Simulation summary

Sc2TeSe in P-6m2, +4.5% uniaxial strain along [0001] by HSE06 hybrid DFT → density of states within about 0.2 eV of the Fermi level 0.593 states/eV per atom, mean Fermi velocity 3.552 10⁵ m/s
In5Al2As4Bi3 in R3m by r²SCAN+D3(BJ) → volume 30.3 Å³/atom
NiPt5Cu4Ga2 in C2/m, at 4 GPa by r2SCAN meta-GGA → lattice constant a 7.838 Å, lattice constant b 6.945 Å, lattice constant c 6.121 Å, density 15.02 g/cm³, mean distance to the nearest neighbour 2.581 Å, shortest distance from Ni to its first shell of neighbours 2.611 Å
AlTiZnGa in Pmmm by r²SCAN+D3(BJ)-ATM → volume 14.7 Å³/atom
In2GaNSb2 in P3m1 by HSE06 hybrid DFT → density of states within about 0.2 eV of the Fermi level 0.115 states/eV per atom
SnGe8Si3 in P3m1 by GFN1-xTB (tight binding) → bulk modulus 69 GPa
Cu2HgSnSe2Te2 in Fmm2 by r2SCAN meta-GGA → volume 27.4 Å³/atom
D03 Ta3W in Fm-3m by GGA-PBEsol → lowest optical phonon at the zone centre (negative if imaginary) 149.6 cm⁻¹, electron-phonon coupling constant λ 0.593, electrons' mean free path at 300 K 6.045 nm